Calculated properties

Calculations on S migration along the hcp Ru (11-22)[1-100] symmetric tilt GB with GGA-PBEsol (remark: the same calculation in r2SCAN missed its lab check) yield a segregation energy from the Ru lattice interior, most stable bulk site as reference (negative = stable segregation) of -0.87 eV.